formula & symmetry & system & method & result \\
\hline
AgGaTeS & Pna2$_1$ & temperature: 300 & DFT-r2SCAN & r2SCAN-BTE phonon thermal conductivity at 300 K, maximised over all directions 1.22 W/mK; isotropic average of the lattice thermal conductivity tensor at 300 K without isotopic disorder (phonon Boltzmann equation, r2SCAN meta-GGA) 1.01 W/mK; r2SCAN BTE 4ph share of heat-carrying phonon scattering at T = 300 K 23.7 %; phonon MFP at 50% of cumulative κ$_L$ at 300 K from the Boltzmann transport equation with r2SCAN 82.1 nm; κ$_L$ along a at 300 K (BTE, r2SCAN) 0.85 W/mK; b-axis κ$_l$ at T = 300 K obtained by solving the BTE with the r²SCAN functional 0.93 W/mK \\
Na$_2$InAlSn$_4$ & P2$_1$ & temperature: 300 & r²SCAN+rVV10 & r2SCAN-BTE phonon thermal conductivity at 300 K, maximised over all directions 1.19 W/mK; r2SCAN BTE 4ph share of heat-carrying phonon scattering at T = 300 K 8.4 %; phonon MFP at 50% of cumulative κ$_L$ at 300 K from the Boltzmann transport equation with r2SCAN 46.3 nm; κ$_L$ along a at 300 K (BTE, r2SCAN) 0.91 W/mK; b-axis κ$_l$ at T = 300 K obtained by solving the BTE with the r²SCAN functional 1.19 W/mK; lattice thermal conductivity κ$_L$ in the c direction at 300 K from the phonon BTE with the r2SCAN functional 1.06 W/mK \\
MgSiN$_2$ (magnesium silicon nitride) & P4$_1$2$_1$2 & - & r²SCAN+rVV10 & r2SCAN-BTE phonon thermal conductivity at 300 K, maximised over all directions 44.19 W/mK \\
B4AsP3 & P-43m & temperature: 300 & DFT-r2SCAN & r2SCAN-BTE phonon thermal conductivity at 300 K, maximised over all directions 334.90 W/mK; isotropic average of the lattice thermal conductivity tensor at 300 K without isotopic disorder (phonon Boltzmann equation, r2SCAN meta-GGA) 354.49 W/mK; r2SCAN BTE 4ph share of heat-carrying phonon scattering at T = 300 K 2.7 %; phonon MFP at 50% of cumulative κ$_L$ at 300 K from the Boltzmann transport equation with r2SCAN 865.9 nm; κ$_L$ along a at 300 K (BTE, r2SCAN) 334.90 W/mK; b-axis κ$_l$ at T = 300 K obtained by solving the BTE with the r²SCAN functional 334.90 W/mK \\
Cu$_6$HfTaTe$_7$I & R3m & temperature: 300 & DFT-r2SCAN & r2SCAN-BTE phonon thermal conductivity at 300 K, maximised over all directions 0.98 W/mK; isotropic average of the lattice thermal conductivity tensor at 300 K without isotopic disorder (phonon Boltzmann equation, r2SCAN meta-GGA) 0.76 W/mK; r2SCAN BTE 4ph share of heat-carrying phonon scattering at T = 300 K 19.3 %; phonon MFP at 50% of cumulative κ$_L$ at 300 K from the Boltzmann transport equation with r2SCAN 27.0 nm; κ$_L$ along a at 300 K (BTE, r2SCAN) 0.64 W/mK; b-axis κ$_l$ at T = 300 K obtained by solving the BTE with the r²SCAN functional 0.64 W/mK \\
AuScO$_2$ & R$\bar{3}$m & temperature: 300 & DFT-r2SCAN & r2SCAN-BTE phonon thermal conductivity at 300 K, maximised over all directions 21.83 W/mK; isotropic average of the lattice thermal conductivity tensor at 300 K without isotopic disorder (phonon Boltzmann equation, r2SCAN meta-GGA) 17.56 W/mK; r2SCAN BTE 4ph share of heat-carrying phonon scattering at T = 300 K 14.0 %; phonon MFP at 50% of cumulative κ$_L$ at 300 K from the Boltzmann transport equation with r2SCAN 42.3 nm; κ$_L$ along a at 300 K (BTE, r2SCAN) 15.41 W/mK; b-axis κ$_l$ at T = 300 K obtained by solving the BTE with the r²SCAN functional 15.41 W/mK \\
Mg$_2$SiO$_4$ (magnesium orthosilicate) & P$\bar{3}$m1 & - & DFT-r2SCAN & r2SCAN-BTE phonon thermal conductivity at 300 K, maximised over all directions 14.95 W/mK; ratio of lattice thermal conductivity to coefficient of linear thermal expansion at 300 K (r2SCAN) 0.97 MW/m \\
vysotskite (PdS) & P42/m & - & DFT-r2SCAN & r2SCAN-BTE phonon thermal conductivity at 300 K, maximised over all directions 23.61 W/mK \\
PtGeS & Pca21 & temperature: 300 & DFT-r2SCAN & r2SCAN-BTE phonon thermal conductivity at 300 K, maximised over all directions 25.94 W/mK; isotropic average of the lattice thermal conductivity tensor at 300 K without isotopic disorder (phonon Boltzmann equation, r2SCAN meta-GGA) 23.63 W/mK; r2SCAN BTE 4ph share of heat-carrying phonon scattering at T = 300 K 3.2 %; phonon MFP at 50% of cumulative κ$_L$ at 300 K from the Boltzmann transport equation with r2SCAN 142.6 nm; κ$_L$ along a at 300 K (BTE, r2SCAN) 23.22 W/mK; b-axis κ$_l$ at T = 300 K obtained by solving the BTE with the r²SCAN functional 19.04 W/mK \\
KYMg$_4$Se$_6$ & P$\bar{3}$m1 & temperature: 300 & DFT-r2SCAN & r2SCAN-BTE phonon thermal conductivity at 300 K, maximised over all directions 9.48 W/mK; isotropic average of the lattice thermal conductivity tensor at 300 K without isotopic disorder (phonon Boltzmann equation, r2SCAN meta-GGA) 7.62 W/mK; r2SCAN BTE 4ph share of heat-carrying phonon scattering at T = 300 K 14.0 %; phonon MFP at 50% of cumulative κ$_L$ at 300 K from the Boltzmann transport equation with r2SCAN 38.2 nm; κ$_L$ along a at 300 K (BTE, r2SCAN) 9.48 W/mK; b-axis κ$_l$ at T = 300 K obtained by solving the BTE with the r²SCAN functional 9.48 W/mK \\
zircon thorium germanate & - & temperature: 300 & DFT-r2SCAN & r2SCAN-BTE phonon thermal conductivity at 300 K, maximised over all directions 12.18 W/mK; isotropic average of the lattice thermal conductivity tensor at 300 K without isotopic disorder (phonon Boltzmann equation, r2SCAN meta-GGA) 11.21 W/mK; r2SCAN BTE 4ph share of heat-carrying phonon scattering at T = 300 K 4.2 %; phonon MFP at 50% of cumulative κ$_L$ at 300 K from the Boltzmann transport equation with r2SCAN 55.9 nm; κ$_L$ along a at 300 K (BTE, r2SCAN) 10.67 W/mK; b-axis κ$_l$ at T = 300 K obtained by solving the BTE with the r²SCAN functional 10.67 W/mK \\
BaLa$_2$ZnTe$_5$ & I4/mcm & temperature: 300 & DFT-r2SCAN & r2SCAN-BTE phonon thermal conductivity at 300 K, maximised over all directions 0.45 W/mK; isotropic average of the lattice thermal conductivity tensor at 300 K without isotopic disorder (phonon Boltzmann equation, r2SCAN meta-GGA) 0.42 W/mK; r2SCAN BTE 4ph share of heat-carrying phonon scattering at T = 300 K 17.8 %; phonon MFP at 50% of cumulative κ$_L$ at 300 K from the Boltzmann transport equation with r2SCAN 5.9 nm; κ$_L$ along a at 300 K (BTE, r2SCAN) 0.45 W/mK; b-axis κ$_l$ at T = 300 K obtained by solving the BTE with the r²SCAN functional 0.45 W/mK \\
Zn$_3$WN$_4$ & P$\bar{4}$3m & temperature: 300 & DFT-r2SCAN & r2SCAN-BTE phonon thermal conductivity at 300 K, maximised over all directions 41.97 W/mK; isotropic average of the lattice thermal conductivity tensor at 300 K without isotopic disorder (phonon Boltzmann equation, r2SCAN meta-GGA) 48.42 W/mK; r2SCAN BTE 4ph share of heat-carrying phonon scattering at T = 300 K 8.4 %; phonon MFP at 50% of cumulative κ$_L$ at 300 K from the Boltzmann transport equation with r2SCAN 157.8 nm; κ$_L$ along a at 300 K (BTE, r2SCAN) 41.97 W/mK; b-axis κ$_l$ at T = 300 K obtained by solving the BTE with the r²SCAN functional 41.97 W/mK \\
MgAlAsSe & Pmn2$_1$ & temperature: 300 & r²SCAN+rVV10 & r2SCAN-BTE phonon thermal conductivity at 300 K, maximised over all directions 27.18 W/mK; isotropic average of the lattice thermal conductivity tensor at 300 K without isotopic disorder (phonon Boltzmann equation, r2SCAN meta-GGA) 23.40 W/mK; r2SCAN BTE 4ph share of heat-carrying phonon scattering at T = 300 K 12.4 %; phonon MFP at 50% of cumulative κ$_L$ at 300 K from the Boltzmann transport equation with r2SCAN 134.1 nm; κ$_L$ along a at 300 K (BTE, r2SCAN) 27.18 W/mK; b-axis κ$_l$ at T = 300 K obtained by solving the BTE with the r²SCAN functional 17.81 W/mK \\
ordered Ge$_{0.5}$Si$_{0.5}$As & R3m & temperature: 300 & r²SCAN+D4 & r2SCAN-BTE phonon thermal conductivity at 300 K, maximised over all directions 61.49 W/mK; isotropic average of the lattice thermal conductivity tensor at 300 K without isotopic disorder (phonon Boltzmann equation, r2SCAN meta-GGA) 44.03 W/mK; r2SCAN BTE 4ph share of heat-carrying phonon scattering at T = 300 K 8.0 %; phonon MFP at 50% of cumulative κ$_L$ at 300 K from the Boltzmann transport equation with r2SCAN 256.2 nm; κ$_L$ along a at 300 K (BTE, r2SCAN) 61.49 W/mK; b-axis κ$_l$ at T = 300 K obtained by solving the BTE with the r²SCAN functional 61.49 W/mK \\
K$_2$AuAl$_3$Te$_6$ & C2/c & - & DFT-r2SCAN & r2SCAN-BTE phonon thermal conductivity at 300 K, maximised over all directions 0.47 W/mK \\
MgSnP$_2$ & P$\bar{4}$m2 & temperature: 300 & DFT-r2SCAN & r2SCAN-BTE phonon thermal conductivity at 300 K, maximised over all directions 31.03 W/mK; isotropic average of the lattice thermal conductivity tensor at 300 K without isotopic disorder (phonon Boltzmann equation, r2SCAN meta-GGA) 30.25 W/mK; r2SCAN BTE 4ph share of heat-carrying phonon scattering at T = 300 K 8.5 %; phonon MFP at 50% of cumulative κ$_L$ at 300 K from the Boltzmann transport equation with r2SCAN 200.5 nm; κ$_L$ along a at 300 K (BTE, r2SCAN) 31.03 W/mK; b-axis κ$_l$ at T = 300 K obtained by solving the BTE with the r²SCAN functional 31.03 W/mK \\
RaSiO3 & P63/mmc & temperature: 300 & DFT-r2SCAN & r2SCAN-BTE phonon thermal conductivity at 300 K, maximised over all directions 46.36 W/mK; isotropic average of the lattice thermal conductivity tensor at 300 K without isotopic disorder (phonon Boltzmann equation, r2SCAN meta-GGA) 18.51 W/mK; r2SCAN BTE 4ph share of heat-carrying phonon scattering at T = 300 K 13.0 %; phonon MFP at 50% of cumulative κ$_L$ at 300 K from the Boltzmann transport equation with r2SCAN 35.8 nm; κ$_L$ along a at 300 K (BTE, r2SCAN) 4.26 W/mK; b-axis κ$_l$ at T = 300 K obtained by solving the BTE with the r²SCAN functional 4.26 W/mK \\
LiAgIn2Te4 & Pc & - & DFT-r2SCAN & r2SCAN-BTE phonon thermal conductivity at 300 K, maximised over all directions 1.92 W/mK \\
CuAu-I ordered In$_{0.5}$Ga$_{0.5}$As & P$\bar{4}$m2 & - & r²SCAN+rVV10 & r2SCAN-BTE phonon thermal conductivity at 300 K, maximised over all directions 21.80 W/mK \\
LiBe2AlS4 & P21/c & - & DFT-r2SCAN & r2SCAN-BTE phonon thermal conductivity at 300 K, maximised over all directions 20.51 W/mK \\
PtGeIrAsS$_2$ & Pca2$_1$ & - & r²SCAN+rVV10 & r2SCAN-BTE phonon thermal conductivity at 300 K, maximised over all directions 29.58 W/mK \\
Mg2RuO4 & Fd-3m & temperature: 300 & DFT-r2SCAN & r2SCAN-BTE phonon thermal conductivity at 300 K, maximised over all directions 9.84 W/mK; isotropic average of the lattice thermal conductivity tensor at 300 K without isotopic disorder (phonon Boltzmann equation, r2SCAN meta-GGA) 10.02 W/mK; r2SCAN BTE 4ph share of heat-carrying phonon scattering at T = 300 K 14.7 %; phonon MFP at 50% of cumulative κ$_L$ at 300 K from the Boltzmann transport equation with r2SCAN 17.1 nm; κ$_L$ along a at 300 K (BTE, r2SCAN) 9.84 W/mK; b-axis κ$_l$ at T = 300 K obtained by solving the BTE with the r²SCAN functional 9.84 W/mK \\
La4Bi2O9 & P1 & - & DFT-r2SCAN & r2SCAN-BTE phonon thermal conductivity at 300 K, maximised over all directions 1.59 W/mK \\
Li$_2$CuNbSe$_2$S$_2$ & Cmm2 & temperature: 300 & DFT-r2SCAN & r2SCAN-BTE phonon thermal conductivity at 300 K, maximised over all directions 8.34 W/mK; isotropic average of the lattice thermal conductivity tensor at 300 K without isotopic disorder (phonon Boltzmann equation, r2SCAN meta-GGA) 4.46 W/mK; r2SCAN BTE 4ph share of heat-carrying phonon scattering at T = 300 K 22.6 %; phonon MFP at 50% of cumulative κ$_L$ at 300 K from the Boltzmann transport equation with r2SCAN 60.8 nm; κ$_L$ along a at 300 K (BTE, r2SCAN) 2.57 W/mK; b-axis κ$_l$ at T = 300 K obtained by solving the BTE with the r²SCAN functional 2.32 W/mK \\
MgAl$_2$SiN$_4$ & Pnma & - & r²SCAN+rVV10 & r2SCAN-BTE phonon thermal conductivity at 300 K, maximised over all directions 53.81 W/mK \\
Zn$_2$GaO$_2$N & P6$_3$mc & temperature: 300 & DFT-r2SCAN & r2SCAN-BTE phonon thermal conductivity at 300 K, maximised over all directions 52.23 W/mK; isotropic average of the lattice thermal conductivity tensor at 300 K without isotopic disorder (phonon Boltzmann equation, r2SCAN meta-GGA) 51.09 W/mK; r2SCAN BTE 4ph share of heat-carrying phonon scattering at T = 300 K 8.7 %; phonon MFP at 50% of cumulative κ$_L$ at 300 K from the Boltzmann transport equation with r2SCAN 193.2 nm; κ$_L$ along a at 300 K (BTE, r2SCAN) 52.23 W/mK; b-axis κ$_l$ at T = 300 K obtained by solving the BTE with the r²SCAN functional 52.23 W/mK \\
LaTa7O19 & P1 & temperature: 300 & DFT-r2SCAN & r2SCAN-BTE phonon thermal conductivity at 300 K, maximised over all directions 9.06 W/mK; isotropic average of the lattice thermal conductivity tensor at 300 K without isotopic disorder (phonon Boltzmann equation, r2SCAN meta-GGA) 4.56 W/mK; r2SCAN BTE 4ph share of heat-carrying phonon scattering at T = 300 K 7.9 %; phonon MFP at 50% of cumulative κ$_L$ at 300 K from the Boltzmann transport equation with r2SCAN 16.2 nm; κ$_L$ along a at 300 K (BTE, r2SCAN) 2.17 W/mK; b-axis κ$_l$ at T = 300 K obtained by solving the BTE with the r²SCAN functional 9.05 W/mK \\
Au$_2$SbAsTe$_2$ & P2$_1$/c & temperature: 300 & r²SCAN+rVV10 & r2SCAN-BTE phonon thermal conductivity at 300 K, maximised over all directions 3.62 W/mK; isotropic average of the lattice thermal conductivity tensor at 300 K without isotopic disorder (phonon Boltzmann equation, r2SCAN meta-GGA) 2.55 W/mK; r2SCAN BTE 4ph share of heat-carrying phonon scattering at T = 300 K 8.7 %; phonon MFP at 50% of cumulative κ$_L$ at 300 K from the Boltzmann transport equation with r2SCAN 53.0 nm; κ$_L$ along a at 300 K (BTE, r2SCAN) 2.81 W/mK; b-axis κ$_l$ at T = 300 K obtained by solving the BTE with the r²SCAN functional 1.32 W/mK \\
MoSI & F-43m & temperature: 300 & DFT-r2SCAN & r2SCAN-BTE phonon thermal conductivity at 300 K, maximised over all directions 4.19 W/mK; isotropic average of the lattice thermal conductivity tensor at 300 K without isotopic disorder (phonon Boltzmann equation, r2SCAN meta-GGA) 4.24 W/mK; r2SCAN BTE 4ph share of heat-carrying phonon scattering at T = 300 K 3.1 %; phonon MFP at 50% of cumulative κ$_L$ at 300 K from the Boltzmann transport equation with r2SCAN 42.8 nm; κ$_L$ along a at 300 K (BTE, r2SCAN) 4.19 W/mK; b-axis κ$_l$ at T = 300 K obtained by solving the BTE with the r²SCAN functional 4.19 W/mK \\
La$_2$Sn$_2$O$_7$ (lanthanum stannate) & Fd$\bar{3}$m & temperature: 300 & DFT-r2SCAN & r2SCAN-BTE phonon thermal conductivity at 300 K, maximised over all directions 7.06 W/mK; isotropic average of the lattice thermal conductivity tensor at 300 K without isotopic disorder (phonon Boltzmann equation, r2SCAN meta-GGA) 7.11 W/mK; r2SCAN BTE 4ph share of heat-carrying phonon scattering at T = 300 K 5.0 %; phonon MFP at 50% of cumulative κ$_L$ at 300 K from the Boltzmann transport equation with r2SCAN 107.9 nm; κ$_L$ along a at 300 K (BTE, r2SCAN) 7.06 W/mK; b-axis κ$_l$ at T = 300 K obtained by solving the BTE with the r²SCAN functional 7.06 W/mK \\
PtHfO4 & P2/m & temperature: 300 & DFT-r2SCAN & r2SCAN-BTE phonon thermal conductivity at 300 K, maximised over all directions 48.91 W/mK; isotropic average of the lattice thermal conductivity tensor at 300 K without isotopic disorder (phonon Boltzmann equation, r2SCAN meta-GGA) 22.33 W/mK; r2SCAN BTE 4ph share of heat-carrying phonon scattering at T = 300 K 6.0 %; phonon MFP at 50% of cumulative κ$_L$ at 300 K from the Boltzmann transport equation with r2SCAN 72.8 nm; κ$_L$ along a at 300 K (BTE, r2SCAN) 13.90 W/mK; b-axis κ$_l$ at T = 300 K obtained by solving the BTE with the r²SCAN functional 48.91 W/mK \\